Relaxed structures from a DFT study of a Ge dangling bond (backed by three O) near the interface of GeO2 on Ge(110)

They can include metastable forms and reference structures, such as a clean host or a free molecule. Learned potentials proposed many of the starting structures, and made any amorphous part.

A periodic cell (Ge254H7O142, charge -1), relaxed in HSE06:
403
Lattice="11.3532 12.0419 0 -11.3532 12.0419 0 -0.2367 0.3268 27.2834" pbc="T T T"
Ge -8.587 14.155 0.703
Ge 2.76 14.154 0.725
Ge -2.898 18.19 0.747
Ge -2.881 6.123 0.752
Ge 2.618 6.18 0.768
Ge -8.698 10.078 0.809
Ge -2.958 10.116 0.813
Ge 2.654 10.08 0.805
Ge 8.368 10.134 0.75
Ge 7.046 12.174 0.821
Ge 2.615 18.204 0.776
Ge 1.324 4.088 0.892
Ge -10.022 12.178 0.852
Ge -4.269 12.165 0.934
Ge 1.326 12.177 0.853
Ge -4.098 16.04 0.876
Ge 7.259 16.021 0.884
Ge 1.311 16.118 0.903
Ge -4.297 8.105 1.046
Ge 7.029 8.13 1.011
Ge -2.709 14.004 0.975
Ge 8.636 13.976 0.971
Ge 1.186 8.15 1.054
Ge 1.193 20.179 1.051
Ge 4.231 6.114 2.716
Ge -7.105 14.167 2.708
Ge 4.259 14.152 2.711
Ge 4.23 18.141 2.723
Ge -1.484 6.105 2.831
Ge -7.194 10.103 2.815
Ge -1.539 10.141 2.845
Ge 4.167 10.116 2.806
Ge -5.776 12.113 2.84
Ge 5.611 12.109 2.799
Ge -5.645 16.15 2.809
Ge 5.712 16.141 2.815
Ge -1.493 18.16 2.825
Ge -1.562 22.187 2.8
Ge -0.024 0.043 2.908
Ge -0.017 4.128 2.941
Ge -0.016 12.09 2.912
Ge -0.029 16.181 2.945
Ge -1.362 2.092 2.959
Ge -5.735 8.113 2.992
Ge 5.624 8.124 2.981
Ge -1.36 14.132 2.969
Ge -0.141 20.196 3.044
Ge -0.135 8.137 3.051
Ge 2.838 6.109 4.792
Ge 8.445 10.143 4.848
Ge -4.341 12.134 4.841
Ge 7.011 12.132 4.824
Ge -8.54 14.145 4.752
Ge 2.82 14.144 4.751
Ge 2.832 18.149 4.795
Ge 1.416 4.121 4.899
Ge -2.9 6.099 4.857
Ge 1.394 8.107 4.939
Ge -8.55 10.104 4.862
Ge -2.915 10.138 4.866
Ge 2.811 10.107 4.853
Ge -9.943 12.114 4.876
Ge 1.415 12.116 4.881
Ge -2.9 14.135 4.87
Ge 8.458 14.129 4.867
Ge -4.316 16.15 4.869
Ge 7.039 16.141 4.874
Ge 1.414 16.158 4.9
Ge -2.901 18.152 4.855
Ge 1.386 20.145 4.935
Ge -4.311 8.114 4.971
Ge 7.042 8.123 4.964
Ge 4.226 6.118 6.838
Ge -1.463 10.121 6.848
Ge -5.734 12.138 6.847
Ge 5.624 12.138 6.837
Ge -7.155 14.142 6.801
Ge 4.199 14.14 6.803
Ge 4.223 18.155 6.84
Ge -1.465 22.163 6.838
Ge -1.461 2.096 6.856
Ge -0.038 4.106 6.879
Ge -1.466 6.106 6.868
Ge -0.046 8.107 6.91
Ge -7.131 10.113 6.863
Ge 4.223 10.117 6.859
Ge -11.394 12.13 6.859
Ge -0.04 12.131 6.861
Ge -1.461 14.139 6.857
Ge -5.725 16.143 6.866
Ge -0.038 16.148 6.88
Ge 5.628 16.14 6.869
Ge -1.468 18.148 6.866
Ge -0.048 20.15 6.909
Ge -5.713 8.11 6.969
Ge 5.643 8.115 6.964
Ge 2.8 6.114 8.846
Ge -8.574 10.114 8.848
Ge 2.781 10.115 8.844
Ge -4.283 12.134 8.82
Ge 7.069 12.135 8.815
Ge -8.582 14.139 8.811
Ge 2.772 14.139 8.813
Ge 2.799 18.155 8.849
Ge 1.37 4.121 8.885
Ge -2.864 6.106 8.903
Ge 1.366 8.104 8.902
Ge -2.876 10.115 8.86
Ge 8.477 10.116 8.853
Ge -9.992 12.126 8.868
Ge 1.361 12.126 8.87
Ge -2.867 14.143 8.857
Ge 8.486 14.143 8.856
Ge -4.291 16.145 8.86
Ge 7.063 16.145 8.862
Ge 1.37 16.161 8.887
Ge -2.865 18.149 8.901
Ge 1.364 20.144 8.901
Ge -4.289 8.103 8.969
Ge 7.064 8.105 8.965
Ge -7.115 10.105 10.814
Ge 4.24 10.106 10.809
Ge -5.725 12.123 10.786
Ge 5.63 12.124 10.784
Ge -7.141 14.135 10.794
Ge 4.213 14.135 10.795
Ge -5.731 16.14 10.837
Ge 5.623 16.14 10.838
Ge -1.442 2.13 10.85
Ge -0.039 4.132 10.901
Ge 4.209 6.101 10.866
Ge -0.027 8.112 10.919
Ge -1.458 10.1 10.857
Ge -0.059 12.124 10.875
Ge -1.44 14.171 10.851
Ge -0.037 16.175 10.902
Ge 4.208 18.142 10.87
Ge -0.029 20.154 10.918
Ge -1.46 22.142 10.853
Ge -0.062 24.166 10.871
Ge -1.495 6.121 10.961
Ge -5.714 8.101 10.988
Ge 5.64 8.102 10.984
Ge -1.496 18.162 10.959
Ge -4.195 12.127 12.682
Ge 7.158 12.128 12.683
Ge -8.449 10.147 12.839
Ge 2.913 10.148 12.838
Ge -9.943 12.086 12.827
Ge 1.416 12.085 12.83
Ge -8.568 14.111 12.785
Ge 2.788 14.112 12.788
Ge -2.893 14.173 12.809
Ge 8.462 14.173 12.811
Ge 1.364 4.077 12.916
Ge 2.796 6.098 12.879
Ge 1.457 8.145 12.884
Ge -2.861 10.076 12.856
Ge 8.491 10.077 12.854
Ge -4.413 16.136 12.893
Ge 1.366 16.119 12.917
Ge 6.941 16.136 12.893
Ge 2.797 18.142 12.886
Ge 1.452 20.184 12.886
Ge -2.981 6.105 12.975
Ge -2.982 18.148 12.971
Ge -4.368 8.145 13.086
Ge 6.984 8.144 13.084
Ge -5.484 12.299 14.689
Ge 5.873 12.3 14.694
Ge -1.497 1.942 14.808
Ge -0.033 8.063 14.822
Ge -1.452 10.038 14.842
Ge -6.995 10.376 14.839
Ge 4.365 10.374 14.842
Ge -0.05 12.014 14.782
Ge -1.498 13.983 14.804
Ge -7.157 14.07 14.776
Ge 4.199 14.072 14.779
Ge -0.038 20.105 14.825
Ge -1.454 22.082 14.842
Ge -0.051 24.057 14.783
Ge -0.158 4 14.874
Ge -1.451 6.076 14.906
Ge 4.135 6.234 14.949
Ge -0.161 16.042 14.871
Ge -5.915 16.178 14.884
Ge 5.442 16.182 14.886
Ge -1.456 18.117 14.906
Ge 4.139 18.281 14.956
Ge 5.512 8.247 15.18
Ge -5.839 8.256 15.182
H -2.341 10.029 16.087
H 9.01 10.034 16.087
O -8.211 10.695 16.078
O 3.12 10.692 16.051
O -4.324 12.391 16.074
O 7.03 12.4 16.081
O -8.244 13.66 16.124
O 3.107 13.658 16.122
O -4.641 16.008 16.108
O 6.728 16.024 16.1
O 2.997 6.211 16.313
O -10.564 11.968 16.344
O 0.783 11.978 16.348
O 3.006 18.261 16.324
O 0.829 4.06 16.353
O 0.801 8.104 16.391
O 0.824 16.103 16.352
O 0.803 20.148 16.39
O -2.263 6.343 16.475
O -2.277 18.376 16.471
Ge -8.88 12.155 16.744
Ge 2.471 12.151 16.737
Ge -2.891 13.261 16.671
Ge 8.464 13.266 16.677
O -5.22 8.181 16.856
O 6.125 8.15 16.854
H -5.019 11.434 17.212
H 6.329 11.42 17.203
Ge 2.028 7.279 17.285
Ge 2.025 19.323 17.292
O -5.724 10.901 17.629
O 5.614 10.865 17.571
O -2.13 12.062 17.742
O -0.237 1.928 17.762
O 9.224 12.071 17.753
O -0.251 13.974 17.758
Ge -4.453 15.737 17.817
Ge 6.906 15.748 17.81
Ge 0.242 3.577 17.923
O -3.356 14.407 17.911
O 8.005 14.421 17.91
Ge 0.233 15.622 17.921
Ge -2.205 5.823 18.136
O 2.934 8.528 18.07
Ge -2.218 17.864 18.135
O 2.916 20.579 18.085
Ge -5.251 9.34 18.195
Ge 6.098 9.323 18.182
O 2.738 12.253 18.442
O -1.1 16.587 18.449
O -1.088 4.547 18.453
O -3.78 5.148 18.509
O 1.309 6.309 18.538
O -8.627 12.271 18.451
O -3.789 17.182 18.511
O 1.304 18.346 18.537
O -5.916 15.239 18.616
O 5.428 15.252 18.582
O -3.634 9.282 18.848
O 7.717 9.277 18.827
Ge -0.936 12.756 18.816
Ge 10.413 12.77 18.831
O 1.53 3.601 19.079
O 1.518 15.64 19.078
O -1.866 7.137 19.238
O -1.877 19.177 19.233
O 0.16 11.533 19.384
O 0.152 23.58 19.397
O 3.819 5.268 19.466
O 3.814 17.31 19.464
Ge 2.083 5.159 19.609
O -6.271 9.054 19.578
O 5.083 9.055 19.572
Ge 2.079 17.195 19.607
Ge -7.981 8.872 19.734
Ge 3.375 8.867 19.724
Ge -9.52 11.716 19.837
Ge 1.843 11.709 19.831
Ge -3.083 8.12 20.018
Ge 4.787 15.974 20.033
Ge -3.089 20.17 20.013
Ge -6.555 15.99 20.051
O -1.468 1.663 20.181
O -1.486 13.673 20.174
O -4.403 7.073 20.433
O -8.886 10.201 20.387
O 2.453 10.181 20.374
O -4.415 19.123 20.425
O 3.124 7.605 20.884
O 3.128 19.658 20.9
O -7.671 15.092 21.016
O 3.665 15.08 20.985
O -5.198 16.424 21.038
O 6.156 16.404 21.009
O 1.975 12.848 21.127
O -9.39 12.863 21.135
O 1.5 5.421 21.221
O 1.49 17.468 21.215
O 7.54 12.736 21.315
O -3.839 12.786 21.357
O -2.585 8.957 21.47
O -2.584 20.999 21.46
Ge -4.671 5.881 21.646
O -6.671 12.532 21.674
O 4.715 12.563 21.667
Ge -2.345 13.622 21.662
Ge 8.997 13.604 21.66
Ge -4.671 17.954 21.662
Ge -8.01 13.62 21.868
Ge 3.355 13.61 21.869
Ge 1.969 6.915 21.977
Ge 1.968 18.952 21.978
O -2.66 3.194 22.119
O -2.627 15.26 22.1
O 0.553 7.904 22.183
O -5.054 10.39 22.199
O 6.311 10.404 22.179
O 0.564 19.954 22.192
Ge -5.117 12.134 22.338
Ge 6.264 12.158 22.38
O -6.008 6.516 22.579
O 5.354 6.53 22.611
O -3.281 5.705 22.692
Ge 7.715 9.546 22.75
O -3.256 17.772 22.676
Ge -3.635 9.528 22.761
O -1.326 12.993 22.916
O 10.057 12.987 22.894
O 0.009 10.524 23.029
O 0.057 22.575 23.064
Ge -2.728 4.241 23.485
O 2.669 6.49 23.514
O -8.457 13.93 23.522
O 2.796 13.982 23.472
Ge -2.711 16.309 23.468
O 2.664 18.508 23.515
Ge 0.243 8.904 23.569
Ge 0.258 20.946 23.586
O -2.802 10.741 23.662
O 8.598 10.704 23.667
O -4.14 8.266 23.824
O 7.229 8.273 23.815
Ge -1.247 11.493 23.755
Ge 10.121 11.497 23.752
Ge -5.606 7.353 24.04
O -4.973 12.776 23.956
O 6.488 12.783 23.96
Ge 5.748 7.399 24.062
O -1.157 4.509 24.196
O -1.155 16.566 24.207
O -1.203 8.373 24.43
O 4.563 15.919 24.381
O -6.788 15.95 24.374
O -1.187 20.397 24.432
O -6.896 8.409 24.585
O 4.465 8.45 24.601
O -3.917 15.803 24.629
O 1.569 8.739 24.713
O 7.454 15.801 24.686
O 1.582 20.752 24.733
O 1.755 4.254 24.806
Ge -8.285 15.138 24.773
Ge 3.068 15.097 24.779
O 1.766 16.287 24.847
Ge 2.046 7.065 25.027
H -7.37 12.272 25.027
Ge 2.039 19.066 25.031
O 0.205 2.147 25.181
Ge 5.188 12.317 25.244
O 0.165 14.187 25.17
Ge -5.395 16.52 25.243
Ge 0.08 3.898 25.259
O -5.245 6.176 25.254
Ge -5.897 12.182 25.331
Ge 0.085 15.94 25.267
Ge 5.948 16.482 25.263
O -5.23 18.248 25.27
O -0.899 11.653 25.442
O 10.467 11.663 25.442
O 0.449 6.395 25.48
O 0.447 18.41 25.502
O -5.373 10.521 25.619
O 5.974 10.639 25.712
Ge -0.9 7.46 25.893
Ge -0.9 19.49 25.897
Ge -6.593 9.347 26.035
Ge 4.785 9.449 26.028
O -8.123 14.366 26.338
Ge -0.494 1.056 26.366
O 3.069 6.721 26.389
Ge -0.504 13.094 26.366
O 3.199 14.37 26.362
O 3.074 18.782 26.4
O -2.269 6.564 26.455
O -2.268 18.596 26.458
O 3.3 10.197 26.572
O -7.969 10.257 26.595
O 5.928 13.111 26.736
H 9.054 10.384 26.826
O -5.42 13.018 26.777
O -2.018 13.879 26.809
O 9.381 13.931 26.817
H -2.31 10.415 26.858
O -5.583 16.106 26.916
O 5.741 16.147 26.948
O -0.215 4.255 26.955
O -0.23 16.267 26.969
O -5.94 8.291 27.232
O 5.372 8.327 27.23
O -0.405 8.548 27.162
O -0.397 20.579 27.162
